thermal ALD of Ir on Ir(111) from IrCl(CO)3, then Zn(C2H5)2, doses: 10 Pa for 2 s then 100 Pa for 10 s, with 5 s purges
functional: a mean-field microkinetic model on RPBE//rev-vdW-DF2 (worse than guessing on published processes)
remark: this model missed its lab check; the model has no sink for the precursor's carbon, so any that stays limits growth; unlimited, CVD-like growth from an endless supply of gas, with solid C favoured
net growth per cycle of iridium at a deposition temperature of 300 °C: 13 atoms/nm²
net growth per cycle of iridium at a deposition temperature of 400 °C: 230 atoms/nm²